lone W adatom on the Cu-alloyed Mo(110) surface, with Cu in 25% of top-layer sites
functional: RPBE
remark: not checked against measurements; the added element's arrangement is assumed
Ed (hopping, easiest direction): 1.170 eV
E_exch, barrier for swapping with a top-layer atom: 0.999 eV

HfO₂(-111) (monoclinic, clean surface), C atom (bonded to 3 H and N; C-N 1.44 Å; one of 7 alike) of intact adsorbed Sn(NMe2)4, 0.76 nm⁻² coverage
functional: HSE06 ΔSCF on r2SCAN+rVV10 geometries
remark: not checked against measurements
shift in C 1s binding energy from that of C bonded to 3 H and N in tetrakis(dimethylamido)tin(IV) vapour: -0.79 eV

gas-phase addition of HF to WOCl₄ to form W(OH)Cl₄F
functional: transition-state theory with Eckart tunneling on ωB97M-V//ωB97X-D3(BJ)
remark: not checked against measurements; may be far slower at low pressure
log10 k_HPL at 100 °C (k in cm³/molecule/s): -24.4
log10 k_HPL at 200 °C (k in cm³/molecule/s): -22.1
log10 k_HPL at 300 °C (k in cm³/molecule/s): -20.5
log10 k_HPL at 400 °C (k in cm³/molecule/s): -19.4

Zn transport along the Σ5 (001) twist grain boundary in fcc Cu
functional: RPBE
remark: the same calculation in r2SCAN missed its lab check
activation enthalpy of diffusion in the [310] direction, including any defect formation enthalpy: 0.75 eV
activation enthalpy of diffusion in the [-130] direction, including any defect formation enthalpy: 0.74 eV
activation energy difference relative to bulk diffusion, along the easiest direction: -0.90 eV
Qgb,min − Q_bulk + E_seg: -1.01 eV

clean AlN(10-10), N atom (in C2H6N; bonded to 2 C, and to Al of the surface) of reacted W(NtBu)2(NMe2)2 (split into C10H24N3W (on Al and N) and C2H6N (on Al)), 0.59 nm⁻² coverage
functional: PBEsol ΔSCF on r2SCAN+rVV10 geometries
remark: not checked against measurements; other products may be lower
core-level N 1s binding-energy shift relative to N bonded to 2 C and W in gaseous W(NtBu)2(NMe2)2: -0.87 eV

hydroxylated wurtzite ZnO(0001), with 5.6 bridging OH per nm², C atom (in C5H14NOSn; bonded to H, 2 C and Sn) of the adsorbed product of the step O-Sn(iPr)(NMe2)2* + H2O → O-Sn(iPr)(NMe2)(OH)* + HNMe2 (earlier: Sn(iPr)(NMe2)3 binds at O-H and loses NMe2 as HNMe2), coverage 0.92 per nm²
functional: PBEsol ΔSCF on r2SCAN+rVV10 geometries
remark: its lab check passed, but had no case like this; the slab has an unscreened polarization field; the slab's own field lowers the top's lines by roughly 0.2 eV against the substrate's; the product may have lower forms
EB(C 1s) (adsorbate-free surface E_vac = 0, calibrated to one experimental line): 287.90 eV

H-covered Si₀.₅Ge₀.₅(100) surface (2×1, 1 H on each dimer atom), etch step (*Ge)(*Si)GeH2 + H(g) → (*Si)GeH3 + *Ge• (H• breaking the Ge-Ge back bond; once the site has reacted with 1 H2), at a site with one Ge that starts bonded to H at 1.53, H at 1.54, Si at 2.39 and Ge at 2.43 Å, whose 2.43 Å bond breaks, 1.22 nm² cell
functional: r2SCAN+rVV10
remark: one random arrangement of the alloy
ΔE_ZPE for forming the product from the separated reactants: 0.19 eV

Al₇BN₈ [Cm], Taᵢ center, ordered alloy, chemical potentials referenced to the elemental phases
functional: hybrid DFT (HSE06)
remark: a lower state may be missing; a hybrid suits this metal reservoir poorly; not checked against measurements
defect formation energy of the 0 charge state for EF at the valence band edge: 4.29 eV
defect formation energy of the -1 charge state for EF at the valence band edge: 7.31 eV
defect formation energy of the -2 charge state for EF at the valence band edge: 12.26 eV

SiH₃* on Cl-precovered Ir(111), 7.8 Cl nm⁻², surface cell area 1.03 nm²
functional: r2SCAN+rVV10//rev-vdW-DF2
remark: the same calculation in rev-vdW-DF2 missed its lab check on clean surfaces; a bond is so stretched that an adsorbate may be little more than its pieces; the layer rearranges into a higher form than its reference, and a lower one may exist; an adsorbed state may be short-lived; the search may have missed a lower arrangement of the layer
formation energy referenced to gas-phase SiH₄ and H₂: -1.66 eV

vapor-phase conversion of Rh(CH₂CHCH₂)(CO)₂ into RhH(CH₂CHCH₂)(SH)(CO)₂ via H₂S oxidative addition
functional: CCSD(T)//ωB97X-D3(BJ)
remark: the same calculation in ωB97M-V missed its lab check on activation energies; its basis overbinds saddles with such heavy atoms, so the barrier is probably too low
enthalpy barrier at 298 K with respect to the free reactants on the singlet potential energy surface: 54.6 kJ/mol

otherwise clean germanium (001)-(2×1) surface, reaction Al(CH3)2* → AlCH3* + CH3* (decomposition of an adsorbed fragment; the group's CH3 moves to a surface Ge atom that is three or more bonds from its site, and its Al atom bonds to a surface Ge atom that is bonded to its site) at neighbouring atoms of two dimers in one row (Ge-Al(CH3)2 and Ge-CH3), 2.56 nm² surface cell
functional: transition-state theory on r2SCAN+rVV10
remark: this method missed its lab check on barriers; a higher saddle may lie on the way; may be too high, as neighbouring dimers tilt alike at a saddle; the surface rearranged as it relaxed
log10 k (s⁻¹) for barrier crossing starting from an intermediate, 300 °C: 6.9
log10 k (s⁻¹) for barrier crossing starting from an intermediate, 400 °C: 7.8
log10 k (s⁻¹) for barrier crossing starting from an intermediate, 500 °C: 8.5

gas-phase reaction MoOF4 + Si(OCH3)(OSiH3)3 → Mo(OSi(OSiH3)3)(CH3O)F4, second reactant: a molecular model of a methoxy group; surface modeled: silica
functional: ωB97X-D3(BJ)
Hirshfeld charge q_Mo in reactant 1: 1.13 e
length of the reacting Si–O bond in the second reactant: 1.62 angstrom
Mayer bond order of the second reactant's reacting silicon–oxygen bond: 1.24
Hirshfeld partial charge on Si at the reaction site of the second reactant: 0.6 e

amorphous indium-zinc oxide (1:3 In:Zn), In atom (bonded to 6 O; 3.79 Å from the defect) at interstitial H (charge -1; as a hydroxyl; nearest metals In at 2.6 Å, Zn at 2.7 Å, In at 2.7 Å, Zn at 2.9 Å and Zn at 2.9 Å)
functional: HSE06 on r2SCAN geometries
remark: such values missed their lab check, which had only other elements; a learned potential made the glass; it may ionize in a larger cell; metals trap two of the electrons, and in HSE06 such forms are almost never as stable as charge +1; includes a lasting rearrangement of the glass
indium-115 quadrupolar coupling C_Q: 249 MHz

FeCl₂ (bulk) [C2/m], etch reaction FeCl2(s) + pyridine(g) → FeCl2(py)(g) (py = pyridine)
functional: RPBE//r2SCAN+rVV10
remark: only r2SCAN+rVV10 has a lab check's verdict
overall energy of reaction per atom etched: -0.30 eV

gaseous HfCl3(Me-amd), name: trichloro(N,N'-dimethylacetamidinato)hafnium
functional: G0W0@ωB97X-D3(BJ)//ωB97X-D3(BJ)
remark: not checked against measurements
EB of occupied level 7 (numbered from the HOMO, degenerate levels grouped): 12.4 eV
EB of occupied level 8 (numbered from the HOMO, degenerate levels grouped): 12.7 eV
EB of occupied level 9 (numbered from the HOMO, degenerate levels grouped): 12.8 eV
EB of occupied level 10 (numbered from the HOMO, degenerate levels grouped): 13.2 eV
EB of occupied level 11 (numbered from the HOMO, degenerate levels grouped): 14.4 eV
EB of occupied level 12 (numbered from the HOMO, degenerate levels grouped): 14.9 eV

amorphous In₂O₃, O atom (of a hydroxyl; neighbours In at 2.19 Å (which has 6 O), In at 2.27 Å (6 O), In at 2.29 Å (5 O); H at 0.973 Å; 0.97 Å from the defect) at interstitial H (charge -1; as a hydroxyl; nearest metals In at 2.6 Å, In at 2.7 Å, In at 2.7 Å, In at 2.9 Å and In at 3.5 Å)
functional: LAK ΔSCF on r2SCAN geometries
remark: a learned potential made the glass; it may ionize in a larger cell; metals trap two of the electrons, and in HSE06 such forms are almost never as stable as charge +1; includes a lasting rearrangement of the glass; without the cell's charged background, about 0.2 eV higher per unit of positive charge
O 1s chemical shift in binding energy, referenced to the average of all O sites in the defect-free film: 2.09 eV

Si–Si bond rupture in aqueous medium with HF as the etching species (silicon represented by the cluster SiH₂(SiH₃)–SiH₃), cluster-continuum, 1 added explicit waters, etchant at 1 M, addition–elimination via an adduct
functional: DLPNO-CCSD(T)/CBS//B3LYP-D4 plus ωB97M-V/SMD solvation
remark: this method missed its lab check
overall free-energy barrier ΔG‡ (25 °C, largest climb from the reactants or any earlier minimum): 165.9 kJ/mol
log10 of the Eyring rate constant per bond (s⁻¹) at 25 °C and 1 M etchant: -16.3

dissociation of MoOCl₄* into MoOCl₃* and Cl* on the Si-terminated (112) surface of tetragonal MoSi₂ precovered with 16.9 Si/nm², surface cell area 1.24 nm²
functional: harmonic transition-state theory on RPBE//rev-vdW-DF2
remark: the surface itself rearranges; the layer rearranges into a lower form than its reference; the layer has a lower arrangement that the search missed; the barrier may be too high, as the path starts above the reactants' lowest state; the saddle has no imaginary mode on a rigid slab; counts from the reactant's rearranged layer; the saddle is mainly another motion than the bond's breaking; may be too fast, as any rise to the separated fragments isn't counted
log₁₀ of the forward rate constant kf (s⁻¹) at 200 °C: 13.0
log₁₀ of the forward rate constant kf (s⁻¹) at 300 °C: 13.1
log₁₀ of the forward rate constant kf (s⁻¹) at 400 °C: 13.1

bare, unpassivated (0001) surface of the α polymorph of Al₂O₃, surface Al atom (bonded to 3 O, and to F of the adsorbate; 0.3 Å above the adsorbate-free surface's top heavy atom; one of 3 alike) beside the adsorbed product of the step WF5* → WF4* + F* (earlier: WF6 dissociates at its bond to F), 0.73 nm⁻² coverage
functional: r2SCAN ΔSCF on r2SCAN+rVV10 geometries
remark: its lab check passed, but had no case like this; the product may have lower forms
Al 2p3/2 BE shift from the substrate signal: 0.74 eV
initial-state term of ΔEB(Al 2p3/2) relative to the substrate line: 0.28 eV
final-state contribution to the Al 2p3/2 core-level shift relative to the substrate peak: 0.46 eV

zinc-blende gallium arsenide [F-43m], Ir(Ga) center, overall spin moment 1 μB when the defect charge is +1, 2 μB when it is 0
functional: HISS
remark: the spin is unsure; such values missed their lab check
vertical emission energy for recombination of a conduction band electron with the defect in charge state +1: 1.01 eV
vertical photoionization energy for electron emission from charge state 0: 1.35 eV
vertical emission energy for recombination of a valence band hole with the defect in charge state 0: 0.37 eV
E_abs for hole photoemission to the valence band from q = +1 (vertical): 0.71 eV

6-coordinate surface site on α-AlF₃(01-12), reaction Al(CF3COO)* + F* + CF3COOH(g) → Al(CF3COO)2* + HF(g) at a top Al atom (originally bonded to 6 F), 1.92 nm² surface cell
functional: RPBE//r2SCAN+rVV10
remark: not checked against measurements; a state may be metastable
reaction energy ΔE for taking up the ligand: 0.96 eV

hexagonal boron nitride, N(B)-Hᵢ pair, at the measured lattice, charge 0, spin 1/2, about Cs symmetry, nucleus: B with 3 N at 1.44 to 1.45 Å, 3.06 Å from the atom with the most spin, mean of 2 alike
functional: hybrid DFT (HSE06)
boron-11 quadrupole coupling constant (QCC): 3.72 MHz
electric field gradient asymmetry parameter: 0.03
∫(ρ↑ − ρ↓) dV over the atom's Voronoi cell: 0.000 electrons

amorphous indium-gallium oxide (1:1 In:Ga), O atom (of a hydroxyl; neighbours Ga at 1.92 Å (which has 4 O), In at 2.15 Å (4 O); H at 0.987 Å; 0.99 Å from the defect) at an O vacancy holding two H (charge +2; as one H on metal and a hydroxyl; the missing O was bonded to 3 In and 1 Ga; nearest metals In at 2.0 Å, In at 2.2 Å, Ga at 2.4 Å, In at 2.8 Å and In at 3.8 Å)
functional: r2SCAN ΔSCF
remark: a learned potential made the glass; without the cell's charged background, about 0.2 eV higher per unit of positive charge
O 1s chemical shift in binding energy, referenced to the average of all O sites in the defect-free film: 1.65 eV

amorphous phase of In-Ga-Zn-O with 5:1:6 cation stoichiometry, In atom (with a share of the trapped electrons; neighbours O at 2.09, 2.10 and 2.17 Å; nearest metal Zn at 2.82 Å; 4.02 Å from the defect) at interstitial H (charge -1; as a hydroxyl; nearest metals Zn at 2.2 Å, Zn at 2.4 Å, In at 2.5 Å, Zn at 2.7 Å and In at 2.7 Å)
functional: DFT (r2SCAN)
remark: not checked against measurements; a learned potential made the glass; it may ionize in a larger cell; metals trap two of the electrons, and in HSE06 such forms are almost never as stable as charge +1; without the cell's charged background, about 0.2 eV higher per unit of positive charge; with the core hole its sign may differ
initial-state chemical shift of the In 1s binding energy from its mean in the defect-free film: 0.04 eV
initial-state In 1s core-level binding energy shift relative to the same atom in the defect-free structure: 0.14 eV

gaseous SeH(hmds), name: (bis(trimethylsilyl)amido)hydridoselenium
functional: B2GP-PLYP-D3(BJ)//ωB97X-D3(BJ)
remark: not checked against measurements
vertical ionisation energy (VIE): 8.56 eV
ionization energy (adiabatic): 7.30 eV
AEA: 0.81 eV
VDE (anion): 2.89 eV

bare Ni(111), ordered monolayer of the carboxylic acid C13H10O2 (R-COOH → RCOO* + ½ H2, R = biphenyl-4-yl)
functional: BEEF-vdW on rev-vdW-DF2 geometries
remark: this kind of calculation missed its lab check
optimal packing density among 3.21, 3.85 and 4.81 (lowest energy per molecule): 3.85 molecules/nm²

gaseous MoO2(Me-amd)2, name: bis(N,N'-dimethylacetamidinato)dioxomolybdenum
functional: G0W0@ωB97X-D3(BJ)//ωB97X-D3(BJ)
remark: not checked against measurements
EB of occupied level 13 (numbered from the HOMO, degenerate levels grouped): 13.2 eV
EB of occupied level 14 (numbered from the HOMO, degenerate levels grouped): 13.6 eV
EB of occupied level 15 (numbered from the HOMO, degenerate levels grouped): 13.9 eV
EB of occupied level 16 (numbered from the HOMO, degenerate levels grouped): 14.2 eV
EB of occupied level 17 (numbered from the HOMO, degenerate levels grouped): 14.6 eV
EB of occupied level 18 (numbered from the HOMO, degenerate levels grouped): 14.8 eV

Zn on In's site beside a vacancy of Se in free-standing monolayer InSe
functional: r2SCAN+rVV10
remark: a lower bound, as the guest's own compounds aren't counted; not checked against measurements
formation enthalpy of the neutral defect, ΔHf(q = 0), In-rich, Zn chemical potential set by hcp Zn: 1.75 eV
formation enthalpy of the neutral defect, ΔHf(q = 0), Se-rich, Zn chemical potential set by hcp Zn: 1.75 eV

tetragonal P4mm PbZr₀.₅Ti₀.₅O₃(001) ferroelectric capacitor with V(001) electrodes under short-circuit boundary conditions, 16 cation planes thick, ending in (Zr,Ti)O2 below and PbO above, ordered alloy, bcc V strained to fit the film, single domain, polarized toward the top interface
functional: spin-polarized r2SCAN+rVV10 on geometries relaxed without spin
remark: the same calculation in HSE06 missed its lab check; the electrode is strained by up to 5.3%; a band edge is near the Fermi level in r2SCAN+rVV10, so carriers may spill into the film
electron SBH at the interface on the tail side of the polarization vector: 0.20 eV
electron Schottky barrier height with polarization pointing toward the interface: 0.59 eV
hole injection barrier at the electrode from which the polarization points away: 2.60 eV
p-type SBH (polarization into the interface): 2.21 eV

GaAl3P4 [P-43m], Se on P's site, an ordered alloy
functional: r2SCAN with HSE06 band edges + a hydrogenic model with r2SCAN's band mass
remark: this method missed its lab check
transition level ε(+/0) measured from the VBM: 2.16 eV
donor ionization energy (+/0): 0.15 eV

amorphous phase of In-Ga-Zn-O with 2:1:1 cation stoichiometry, O atom (bonded to 1 In and 2 Ga; 2.65 Å from the defect) at interstitial H (charge -1; as a hydroxyl; nearest metals Zn at 2.6 Å, Ga at 2.7 Å, In at 2.7 Å, In at 2.7 Å and Zn at 3.1 Å)
functional: DFT (r2SCAN)
remark: not checked against measurements; a learned potential made the glass; it may ionize in a larger cell; metals trap two of the electrons, and in HSE06 such forms are almost never as stable as charge +1; without the cell's charged background, about 0.2 eV higher per unit of positive charge; with the core hole its sign may differ
initial-state chemical shift of the O 1s binding energy from its mean in the defect-free film: 0.21 eV
initial-state O 1s core-level binding energy shift relative to the same atom in the defect-free structure: -0.04 eV

amorphous gallium-zinc oxide (1:1 Ga:Zn), Ga atom (bonded to 4 O; 3.54 Å from the defect) at interstitial H (charge +1; as a hydroxyl; nearest metals Ga at 2.4 Å, Zn at 2.6 Å, Ga at 2.7 Å, Zn at 2.9 Å and Ga at 3.1 Å)
functional: LAK on r2SCAN geometries
remark: such values missed their lab check; a learned potential made the glass
⁷¹Ga quadrupole coupling constant (C_Q): 23.7 MHz